First-principles data

At the r2SCAN+rVV10 level, the reaction Si-H + NH3 → Si-NH2 + H2 of one molecule with one Si-H bond in hydrogenated amorphous silicon carbonitride (a-SiCN:H, 39 at.% H, Si<sub>36</sub>N<sub>22</sub>C<sub>28</sub>H<sub>54</sub> cell) (at one 1.5 Å bond picked for a low transition state, with the attacked Si bonded to 2 H, 1 N and 1 C, and the leaving H to 1 Si, at the transition state) (remark: the glass is a bond-switching model; the highest of 2 saddles) shows an imaginary vibrational frequency with the remaining glass atoms frozen of 155 cm⁻¹, a Si–H distance for the scissile bond (attacked to departing atom) of 2.15 Å, a Si–N distance (attacked atom to the molecule's N) of 1.90 Å, a distance between the attacking molecule's nitrogen and the transferring hydrogen of 1.02 Å and an internuclear distance r between the leaving and transferred H atoms of 2.33 Å. According to r2SCAN+rVV10, the reaction Si-O + HF → Si-F + H-O of one molecule with one Si-O bond in a-SiOₓ (x = 1.5, Si<sub>44</sub>O<sub>66</sub> model) (at one 1.65 Å bond picked for a low product, with the attacked Si bonded to 2 O and 2 Si, and the leaving O to 2 Si at an angle of 153° to the bond, at the transition state) (remark: the glass is a bond-switching model) has an imaginary vibrational frequency with the remaining glass atoms frozen of 399 cm⁻¹, a Si–O distance for the scissile bond (attacked to departing atom) of 1.85 Å, a Si–F distance (attacked atom to the molecule's F) of 2.01 Å, a distance between the attacking molecule's fluorine and the transferring hydrogen of 1.28 Å and a distance between the leaving O and the transferred H of 1.11 Å. According to r2SCAN+rVV10, the reaction Si-N + H2 → Si-H + H-N of one molecule with one Si-N bond in Si<sub>2</sub>N<sub>2</sub>O with an amorphous structure (at one 1.75 Å bond picked as typical, with the attacked Si bonded to 1 O and 3 N, and the leaving N to 3 Si at angles of 119° and 132° to the bond, at the transition state) (remark: a learned potential made the glass; other bonds change too; the highest of 2 saddles) has an imaginary vibrational frequency with the remaining glass atoms frozen of 1131 cm⁻¹, a Si–N distance for the scissile bond (attacked to departing atom) of 1.97 Å, a Si(attacked)–H(attacking, from the molecule) distance of 1.59 Å, a distance between the attacking H of the molecule and the transferred H of 1.16 Å and a distance between the leaving N and the transferred H of 1.18 Å. According to r2SCAN+rVV10, the reaction B-N + HF → B-F + H-N of one molecule with one B-N bond in sp²-bonded amorphous BN (at the barrier top, for one 1.48 Å bond chosen for a low TS, joining the attacked B (3 N neighbours) and the leaving N (3 B neighbours, at 102° and 143° to the bond)) (remark: the glass is a bond-switching model; the highest of 2 saddles; the H passes by way of another atom) has an imaginary vibrational frequency with the remaining glass atoms frozen of 95 cm⁻¹, a B–N distance for the scissile bond (attacked to departing atom) of 1.53 Å, a B–F distance (attacked atom to the molecule's F) of 2.02 Å, a distance between the attacking molecule's fluorine and the transferring hydrogen of 1.03 Å and a distance between the leaving N and the transferred H of 2.41 Å. At the r2SCAN+rVV10 level, the reaction Si-CH3 + H2 → Si-H + CH4 of one molecule with one Si-CH3 bond in OSG (SiCOH) with one methyl group per three Si atoms (modeled as Si<sub>30</sub>C<sub>10</sub>O<sub>55</sub>H<sub>30</sub>) (at the saddle point for cleavage of one 1.83 Å bond selected for a low-lying TS, attacked Si coordinated to 3 O and 1 C, departing C to 3 H and 1 Si at 107°, 112° and 113° relative to that bond) (remark: the glass is a bond-switching model; other bonds change too) shows an imaginary vibrational frequency with the remaining glass atoms frozen of 1311 cm⁻¹, a Si–C distance for the scissile bond (attacked to departing atom) of 2.16 Å, a Si(attacked)–H(attacking, from the molecule) distance of 1.66 Å, a distance between the attacking H of the molecule and the transferred H of 1.12 Å and a distance between the leaving C and the transferred H of 1.37 Å. According to r2SCAN+rVV10, the reaction Si-O + HF → Si-F + H-O of one molecule with one Si-O bond in borosilicate glass (Si<sub>30</sub>B<sub>8</sub>O<sub>72</sub> model, Si:B = 15:4) (TS, one representative site with initial d(Si–O) = 1.63 Å and ∠Si–O–Si = 124°, attacked Si neighbors 4 O, leaving O neighbors 2 Si) (remark: the glass is a bond-switching model; the highest of 2 saddles) has an imaginary vibrational frequency with the remaining glass atoms frozen of 451 cm⁻¹, a Si–O distance for the scissile bond (attacked to departing atom) of 1.78 Å, a Si–F distance (attacked atom to the molecule's F) of 1.91 Å, a distance between the attacking molecule's fluorine and the transferring hydrogen of 1.31 Å and a distance between the leaving O and the transferred H of 1.10 Å. At the r2SCAN+rVV10 level, the reaction Si-O + H2O → Si-OH + H-O of one molecule with one Si-O bond in Si<sub>36</sub>O<sub>75</sub>H<sub>6</sub> model of amorphous SiO<sub>2</sub> with a 1:6 OH-to-Si ratio (at one 1.62 Å bond picked for a low product, with the attacked Si bonded to 4 O, and the leaving O to 2 Si at an angle of 152° to the bond, at the transition state) (remark: the glass is a bond-switching model) shows an imaginary vibrational frequency with the remaining glass atoms frozen of 394 cm⁻¹, a Si–O distance for the scissile bond (attacked to departing atom) of 2.13 Å, a Si–O distance (attacked atom to the molecule's O) of 1.76 Å, a distance between the attacking molecule's oxygen and the transferring hydrogen of 1.10 Å and a distance between the leaving O and the transferred H of 1.31 Å. According to r2SCAN+rVV10, the reaction Al-O + NH3 → Al-NH2 + H-O of one molecule with one Al-O bond in amorphous Zr2Al2O7 (at one 1.83 Å bond picked for a low transition state, with the attacked Al bonded to 5 O, and the leaving O to 2 Al and 1 Zr at angles of 111° and 127° to the bond, at the transition state) (remark: a learned potential made the glass; other bonds change too; the attacked bond doesn't fully break) has an imaginary vibrational frequency with the remaining glass atoms frozen of 465 cm⁻¹, an Al–O distance for the scissile bond (attacked to departing atom) of 1.92 Å, an Al–N distance (attacked atom to the molecule's N) of 2.52 Å, a distance between the attacking molecule's nitrogen and the transferring hydrogen of 1.46 Å and a distance between the leaving O and the transferred H of 1.10 Å. According to r2SCAN+rVV10, the reaction Si-C + NH3 → Si-NH2 + H-C of one molecule with one Si-C bond in a-SiOCN containing 11 at.% H (Si<sub>40</sub>O<sub>40</sub>N<sub>18</sub>C<sub>10</sub>H<sub>14</sub> cell) (at one 1.86 Å bond picked as typical, with the attacked Si bonded to 2 O, 1 N and 1 C, and the leaving C to 2 H and 2 Si at angles of 109°, 110° and 112° to the bond, at the transition state) (remark: the glass is a bond-switching model) has an imaginary vibrational frequency with the remaining glass atoms frozen of 1262 cm⁻¹, a Si–C distance for the scissile bond (attacked to departing atom) of 2.44 Å, a Si–N distance (attacked atom to the molecule's N) of 1.85 Å, a distance between the attacking molecule's nitrogen and the transferring hydrogen of 1.24 Å and a distance between the leaving C and the transferred H of 1.40 Å. At the r2SCAN+rVV10 level, the reaction Si-Si + HF → Si-F + H-Si of one molecule with one Si-Si bond in a-SiOₓ (x = 1.75, Si<sub>40</sub>O<sub>70</sub> model) (at one 2.38 Å bond picked as typical, with the attacked Si bonded to 3 O and 1 Si, and the leaving Si to 3 O and 1 Si at angles of 109°, 110° and 117° to the bond, at the transition state) (remark: the glass is a bond-switching model; other bonds change too) shows an imaginary vibrational frequency with the remaining glass atoms frozen of 969 cm⁻¹, an attacked silicon to leaving silicon distance of 2.72 Å, a Si–F distance (attacked atom to the molecule's F) of 1.99 Å, a distance between the attacking molecule's fluorine and the transferring hydrogen of 1.20 Å and a distance between the leaving Si and the transferred H of 1.77 Å. According to r2SCAN+rVV10, the reaction Si-O + H2O → Si-OH + H-O of one molecule with one Si-O bond in Si<sub>32</sub>P<sub>4</sub>O<sub>74</sub> supercell representing PSG with Si/P = 8 (transition state for one 1.63 Å Si–O bond chosen for a low TS energy, attacked Si bonded to 4 O, leaving O bonded to 2 Si with a bond angle of 126°) (remark: the glass is a bond-switching model) has an imaginary vibrational frequency with the remaining glass atoms frozen of 822 cm⁻¹, a Si–O distance for the scissile bond (attacked to departing atom) of 1.97 Å, a Si–O distance (attacked atom to the molecule's O) of 1.74 Å, a distance between the attacking molecule's oxygen and the transferring hydrogen of 1.17 Å and a distance between the leaving O and the transferred H of 1.24 Å. According to r2SCAN+rVV10, the reaction Si-N + H2O → Si-OH + H-N of one molecule with one Si-N bond in amorphous SiBCN with 8% H (modelled as Si28B24N54C8H10) (at one 1.86 Å bond picked for a low transition state, with the attacked Si bonded to 3 N and 1 C, and the leaving N to 3 Si at angles of 107° and 119° to the bond, at the transition state) (remark: the glass is a bond-switching model) has an imaginary vibrational frequency with the remaining glass atoms frozen of 1058 cm⁻¹, a Si–N distance for the scissile bond (attacked to departing atom) of 2.09 Å, a Si–O distance (attacked atom to the molecule's O) of 1.86 Å, a distance between the attacking molecule's oxygen and the transferring hydrogen of 1.17 Å and a distance between the leaving N and the transferred H of 1.36 Å. According to r2SCAN+rVV10, the reaction Al-O + H2O → Al-OH + H-O of one molecule with one Al-O bond in amorphous Al2SiO5 (at one 1.81 Å bond picked as typical, with the attacked Al bonded to 4 O, and the leaving O to 3 Al at angles of 110° and 115° to the bond, at the transition state) (remark: a learned potential made the glass; other bonds change too; the attacked bond doesn't fully break) has an imaginary vibrational frequency with the remaining glass atoms frozen of 26 cm⁻¹, an Al–O distance for the scissile bond (attacked to departing atom) of 2.04 Å, an Al–O distance (attacked atom to the molecule's O) of 2.02 Å, a distance between the attacking molecule's oxygen and the transferring hydrogen of 1.42 Å and a distance between the leaving O and the transferred H of 1.08 Å. At the r2SCAN+rVV10 level, the reaction Hf-N + NH3 → Hf-NH2 + H-N of one molecule with one Hf-N bond in Hf<sub>2</sub>Si<sub>2</sub>O<sub>5</sub>N<sub>2</sub> with an amorphous structure (at one 2.06 Å bond picked for a low transition state, with the attacked Hf bonded to 3 O and 2 N, and the leaving N to 4 Hf at angles of 94°, 103° and 136° to the bond, at the transition state) (remark: a learned potential made the glass; other bonds change too; the attacked bond doesn't fully break) shows an imaginary vibrational frequency with the remaining glass atoms frozen of 1458 cm⁻¹, a Hf–N distance for the scissile bond (attacked to departing atom) of 2.18 Å, a Hf–N distance (attacked atom to the molecule's N) of 2.33 Å, a distance between the attacking molecule's nitrogen and the transferring hydrogen of 1.41 Å and a distance between the leaving N and the transferred H of 1.37 Å. At the r2SCAN+rVV10 level, the reaction Si-O + H2 → Si-H + H-O of one molecule with one Si-O bond in organosilicate glass (SiCOH) with 25% of the bridging O atoms replaced by CH<sub>2</sub> (Si<sub>32</sub>C<sub>16</sub>O<sub>48</sub>H<sub>32</sub> supercell) (TS, one site selected for a low TS, site geometry: d(Si–O) = 1.63 Å, ∠Si–O–Si = 138°, neighbors: 3 O + 1 C (attacked Si), 2 Si (leaving O)) (remark: the glass is a bond-switching model) shows an imaginary vibrational frequency with the remaining glass atoms frozen of 924 cm⁻¹, a Si–O distance for the scissile bond (attacked to departing atom) of 1.84 Å, a Si(attacked)–H(attacking, from the molecule) distance of 1.69 Å, a distance between the attacking H of the molecule and the transferred H of 1.18 Å and a distance between the leaving O and the transferred H of 1.10 Å. At the r2SCAN+rVV10 level, the reaction Si-N + H2 → Si-H + H-N of one molecule with one Si-N bond in amorphous Si<sub>44</sub>N<sub>62</sub>H<sub>26</sub> (a model of SiN:H at 20 at.% H concentration) (for one 1.71 Å Si–N linkage taken as typical, its attacked Si having 4 bonds to N and its outgoing N bridging 3 Si at 111° and 131° to the linkage, computed at the transition state) (remark: the glass is a bond-switching model; other bonds change too; the highest of 2 saddles; the attacked bond doesn't fully break) shows an imaginary vibrational frequency with the remaining glass atoms frozen of 451 cm⁻¹, a Si–N distance for the scissile bond (attacked to departing atom) of 1.81 Å, a Si(attacked)–H(attacking, from the molecule) distance of 2.43 Å, a distance between the attacking H of the molecule and the transferred H of 1.18 Å and a distance between the leaving N and the transferred H of 1.16 Å. According to r2SCAN+rVV10, the reaction Si-O + NH3 → Si-NH2 + H-O of one molecule with one Si-O bond in amorphous porous organosilicate (SiCOH) with a 2:3 molar ratio of methyl groups to silicon (Si<sub>27</sub>C<sub>18</sub>O<sub>45</sub>H<sub>54</sub> structural model) (at the TS geometry for scission of a representative 1.62 Å bond in a 152° Si–O–Si linkage, attacked Si attached to 3 O and 1 C, leaving-group O to 2 Si) (remark: the glass is a bond-switching model) has an imaginary vibrational frequency with the remaining glass atoms frozen of 221 cm⁻¹, a Si–O distance for the scissile bond (attacked to departing atom) of 2.28 Å, a Si–N distance (attacked atom to the molecule's N) of 1.87 Å, a distance between the attacking molecule's nitrogen and the transferring hydrogen of 1.11 Å and a distance between the leaving O and the transferred H of 1.43 Å. According to r2SCAN+rVV10, the reaction Al-O + NH3 → Al-NH2 + H-O of one molecule with one Al-O bond in Al<sub>2</sub>O<sub>3</sub> with an amorphous structure (at the barrier top, for one 1.83 Å bond chosen for a low TS, joining the attacked Al (5 O neighbours) and the leaving O (3 Al neighbours, at 118° and 148° to the bond)) (remark: a learned potential made the glass; other bonds change too) has an imaginary vibrational frequency with the remaining glass atoms frozen of 147 cm⁻¹, an Al–O distance for the scissile bond (attacked to departing atom) of 3.13 Å, an Al–N distance (attacked atom to the molecule's N) of 1.84 Å, a distance between the attacking molecule's nitrogen and the transferring hydrogen of 1.70 Å and a distance between the leaving O and the transferred H of 1.01 Å. At the r2SCAN+rVV10 level, the reaction Si-O + HF → Si-F + H-O of one molecule with one Si-O bond in SiO<sub>2</sub> glass of ordinary density modelled by the bond-switching method (TS, one representative site with initial d(Si–O) = 1.61 Å and ∠Si–O–Si = 141°, attacked Si neighbors 4 O, leaving O neighbors 2 Si) (remark: the glass is a bond-switching model; the highest of 2 saddles) shows an imaginary vibrational frequency with the remaining glass atoms frozen of 134 cm⁻¹, a Si–O distance for the scissile bond (attacked to departing atom) of 1.77 Å, a Si–F distance (attacked atom to the molecule's F) of 1.86 Å, a distance between the attacking molecule's fluorine and the transferring hydrogen of 1.37 Å and a distance between the leaving O and the transferred H of 1.06 Å. At the r2SCAN+rVV10 level, the reaction Ti-O + H2O → Ti-OH + H-O of one molecule with one Ti-O bond in TiSi<sub>2</sub>O<sub>6</sub> with an amorphous structure (transition state for one 1.75 Å Ti–O bond chosen for a low TS energy, attacked Ti bonded to 4 O, leaving O bonded to 2 Ti with a bond angle of 99°) (remark: a learned potential made the glass; other bonds change too; the attacked bond doesn't fully break) shows an imaginary vibrational frequency with the remaining glass atoms frozen of 597 cm⁻¹, a Ti–O distance for the scissile bond (attacked to departing atom) of 1.98 Å, a Ti–O distance (attacked atom to the molecule's O) of 2.15 Å, a distance between the attacking molecule's oxygen and the transferring hydrogen of 1.13 Å and a distance between the leaving O and the transferred H of 1.30 Å. According to r2SCAN+rVV10, the reaction Al-O + H2O → Al-OH + H-O of one molecule with one Al-O bond in amorphous MgAl2O4 (at one 1.84 Å bond picked for a low transition state, with the attacked Al bonded to 5 O, and the leaving O to 2 Al and 1 Mg at angles of 94° and 141° to the bond, at the transition state) (remark: a learned potential made the glass; other bonds change too; leaves out any barrier to the bond's final parting) has an imaginary vibrational frequency with the remaining glass atoms frozen of 475 cm⁻¹, an Al–O distance for the scissile bond (attacked to departing atom) of 2.01 Å, an Al–O distance (attacked atom to the molecule's O) of 1.99 Å, a distance between the attacking molecule's oxygen and the transferring hydrogen of 1.15 Å and a distance between the leaving O and the transferred H of 1.30 Å. According to r2SCAN+rVV10, the reaction Si-O + HF → Si-F + H-O of one molecule with one Si-O bond in FSG dielectric (SiOF) with [F] = 7 at.% (Si<sub>36</sub>F<sub>8</sub>O<sub>68</sub>) (TS, one representative site with initial d(Si–O) = 1.62 Å and ∠Si–O–Si = 150°, attacked Si neighbors 4 O, leaving O neighbors 2 Si) (remark: the glass is a bond-switching model) has an imaginary vibrational frequency with the remaining glass atoms frozen of 306 cm⁻¹, a Si–O distance for the scissile bond (attacked to departing atom) of 1.81 Å, a Si–F distance (attacked atom to the molecule's F) of 1.90 Å, a distance between the attacking molecule's fluorine and the transferring hydrogen of 1.27 Å and a distance between the leaving O and the transferred H of 1.11 Å. At the r2SCAN+rVV10 level, the reaction Si-H + HF → Si-F + H2 of one molecule with one Si-H bond in hydrogenated silicon-rich silicon nitride (SRN, a-SiN:H, H atomic fraction 13%) represented by Si<sub>52</sub>N<sub>56</sub>H<sub>16</sub> (at one 1.48 Å bond picked as typical, with the attacked Si bonded to 1 H, 2 N and 1 Si, and the leaving H to 1 Si, at the transition state) (remark: the glass is a bond-switching model) shows an imaginary vibrational frequency with the remaining glass atoms frozen of 664 cm⁻¹, a Si–H distance for the scissile bond (attacked to departing atom) of 1.64 Å, a Si–F distance (attacked atom to the molecule's F) of 2.11 Å, a distance between the attacking molecule's fluorine and the transferring hydrogen of 1.20 Å and an internuclear distance r between the leaving and transferred H atoms of 0.95 Å. At the r2SCAN+rVV10 level, the reaction Si-CH3 + NH3 → Si-NH2 + CH4 of one molecule with one Si-CH3 bond in Si<sub>40</sub>C<sub>44</sub>H<sub>60</sub> model of a-SiC:H at 42 at% H (at one 1.88 Å bond picked as typical, with the attacked Si bonded to 4 C, and the leaving C to 3 H and 1 Si at angles of 106°, 108° and 120° to the bond, at the transition state) (remark: the glass is a bond-switching model) shows an imaginary vibrational frequency with the remaining glass atoms frozen of 711 cm⁻¹, a Si–C distance for the scissile bond (attacked to departing atom) of 2.71 Å, a Si–N distance (attacked atom to the molecule's N) of 1.91 Å, a distance between the attacking molecule's nitrogen and the transferring hydrogen of 1.09 Å and a distance between the leaving C and the transferred H of 1.71 Å. According to r2SCAN+rVV10, the reaction B-O + HF → B-F + H-O of one molecule with one B-O bond in borophosphosilicate glass (Si<sub>28</sub>B<sub>6</sub>P<sub>4</sub>O<sub>75</sub>, B:P:Si = 3:2:14) (at one 1.35 Å bond picked for a low product, with the attacked B bonded to 3 O, and the leaving O to 1 B and 1 Si at an angle of 134° to the bond, at the transition state) (remark: the glass is a bond-switching model; the attacked bond doesn't fully break) has an imaginary vibrational frequency with the remaining glass atoms frozen of 885 cm⁻¹, a B–O distance for the scissile bond (attacked to departing atom) of 1.50 Å, a B–F distance (attacked atom to the molecule's F) of 1.75 Å, a distance between the attacking molecule's fluorine and the transferring hydrogen of 1.21 Å and a distance between the leaving O and the transferred H of 1.18 Å. According to r2SCAN+rVV10, the reaction Si-O + NH3 → Si-NH2 + H-O of one molecule with one Si-O bond in amorphous Si-O-C network in which 9% of the atoms are C and none are H (model stoichiometry Si<sub>42</sub>C<sub>10</sub>O<sub>64</sub>) (at one 1.68 Å bond picked for a low transition state and for a low product, with the attacked Si bonded to 3 O and 1 C, and the leaving O to 2 Si at an angle of 125° to the bond, at the transition state) (remark: the glass is a bond-switching model) has an imaginary vibrational frequency with the remaining glass atoms frozen of 132 cm⁻¹, a Si–O distance for the scissile bond (attacked to departing atom) of 2.51 Å, a Si–N distance (attacked atom to the molecule's N) of 1.85 Å, a distance between the attacking molecule's nitrogen and the transferring hydrogen of 1.07 Å and a distance between the leaving O and the transferred H of 1.57 Å. According to r2SCAN+rVV10, the reaction Ge-O + H2O → Ge-OH + H-O of one molecule with one Ge-O bond in amorphous GeO2 (at one 1.75 Å bond picked as typical, with the attacked Ge bonded to 4 O, and the leaving O to 2 Ge at an angle of 132° to the bond, at the transition state) (remark: a learned potential made the glass; the attacked bond doesn't fully break) has an imaginary vibrational frequency with the remaining glass atoms frozen of 831 cm⁻¹, a Ge–O distance for the scissile bond (attacked to departing atom) of 1.98 Å, a Ge–O distance (attacked atom to the molecule's O) of 1.94 Å, a distance between the attacking molecule's oxygen and the transferring hydrogen of 1.20 Å and a distance between the leaving O and the transferred H of 1.22 Å. According to r2SCAN+rVV10, the reaction Si-C + NH3 → Si-NH2 + H-C of one molecule with one Si-C bond in hydrogenated amorphous silicon carbonitride (a-SiCN:H, 21 at.% H, Si<sub>46</sub>N<sub>32</sub>C<sub>26</sub>H<sub>28</sub> cell) (at one 1.91 Å bond picked as typical, with the attacked Si bonded to 2 N and 2 C, and the leaving C to 4 Si at angles of 98°, 118° and 137° to the bond, at the transition state) (remark: the glass is a bond-switching model) has an imaginary vibrational frequency with the remaining glass atoms frozen of 579 cm⁻¹, a Si–C distance for the scissile bond (attacked to departing atom) of 2.47 Å, a Si–N distance (attacked atom to the molecule's N) of 1.84 Å, a distance between the attacking molecule's nitrogen and the transferring hydrogen of 1.45 Å and a distance between the leaving C and the transferred H of 1.16 Å. According to r2SCAN+rVV10, the reaction Si-N + NH3 → Si-NH2 + H-N of one molecule with one Si-N bond in Si<sub>3</sub>N<sub>4</sub> with an amorphous structure (at the barrier top, for one 1.8 Å bond chosen for a low TS, joining the attacked Si (4 N neighbours) and the leaving N (3 Si neighbours, at 114° and 115° to the bond)) (remark: a learned potential made the glass; other bonds change too; the attacked bond doesn't fully break) has an imaginary vibrational frequency with the remaining glass atoms frozen of 252 cm⁻¹, a Si–N distance for the scissile bond (attacked to departing atom) of 1.95 Å, a Si–N distance (attacked atom to the molecule's N) of 2.66 Å, a distance between the attacking molecule's nitrogen and the transferring hydrogen of 1.54 Å and a distance between the leaving N and the transferred H of 1.15 Å. At the r2SCAN+rVV10 level, the reaction Sc-O + H2O → Sc-OH + H-O of one molecule with one Sc-O bond in amorphous Sc2O3 (at one 2.02 Å bond picked for a low transition state, with the attacked Sc bonded to 6 O, and the leaving O to 3 Sc at angles of 98° and 123° to the bond, at the transition state) (remark: a learned potential made the glass; other bonds change too; the attacked bond doesn't fully break) shows an imaginary vibrational frequency with the remaining glass atoms frozen of 120 cm⁻¹, a Sc–O distance for the scissile bond (attacked to departing atom) of 2.21 Å, a Sc–O distance (attacked atom to the molecule's O) of 2.22 Å, a distance between the attacking molecule's oxygen and the transferring hydrogen of 1.09 Å and a distance between the leaving O and the transferred H of 1.32 Å. According to r2SCAN+rVV10, the reaction Ca-O + H2O → Ca-OH + H-O of one molecule with one Ca-O bond in CaMgSi<sub>2</sub>O<sub>6</sub> with an amorphous structure (at one 2.27 Å bond picked as typical, with the attacked Ca bonded to 6 O, and the leaving O to 1 Si and 2 Ca at angles of 117° and 135° to the bond, at the transition state) (remark: a learned potential made the glass; other bonds change too; the attacked bond doesn't fully break) has an imaginary vibrational frequency with the remaining glass atoms frozen of 686 cm⁻¹, a Ca–O distance for the scissile bond (attacked to departing atom) of 3.15 Å, a Ca–O distance (attacked atom to the molecule's O) of 2.35 Å, a distance between the attacking molecule's oxygen and the transferring hydrogen of 2.15 Å and a distance between the leaving O and the transferred H of 0.96 Å. According to r2SCAN+rVV10, the reaction Zr-O + H2O → Zr-OH + H-O of one molecule with one Zr-O bond in amorphous ZrO2 (at one 2.05 Å bond picked as typical, with the attacked Zr bonded to 7 O, and the leaving O to 3 Zr at angles of 98° and 140° to the bond, at the transition state) (remark: a learned potential made the glass; other bonds change too; the attacked bond doesn't fully break) has an imaginary vibrational frequency with the remaining glass atoms frozen of 358 cm⁻¹, a Zr–O distance for the scissile bond (attacked to departing atom) of 2.16 Å, a Zr–O distance (attacked atom to the molecule's O) of 2.33 Å, a distance between the attacking molecule's oxygen and the transferring hydrogen of 1.00 Å and a distance between the leaving O and the transferred H of 1.57 Å.